Calculated properties

[TASK] V_O with 2 N substituted for 2 adjacent O near the amorphous SiO2/amorphous InGaZnO4 interface (model 2), at a depth of 3.2 Å in amorphous InGaZnO4 from interface 1 (remark: one site in one model; a metastable level in HSE06; the glass itself may hold the carrier; involves a charge at which two N have bonded as N2 or its anion; a nearby site is lower; a lower state of another sort isn't counted; the defect moves or rebonds away from this site; includes a wider rearrangement of the stack; an unsure charge correction; the same calculation in HSE06 missed its lab check): thermodynamic charge-state transition energy (+5/+4) measured from the valence band top of amorphous InGaZnO4 = 1.64 eV
[HSE06] In on Hf's site near the interface of amorphous HfO2 on amorphous InGaZnO4, 2.1 Å into the amorphous HfO2 from interface 1, at a site bonded to 7 O (remark: one site in one model; involves a charge at which the stack's own anions bond to each other; this method missed its lab check): thermodynamic charge-state transition energy (+1/-1) measured from the valence band top of amorphous InGaZnO4 = 1.65 eV, trap depth below the conduction band of amorphous InGaZnO4, +1/-1 transition = 0.97 eV, thermodynamic charge-state transition energy (+1/-1) measured from the valence band top of amorphous HfO2 = 1.33 eV, trap depth below the conduction band of amorphous HfO2, +1/-1 transition = 4.22 eV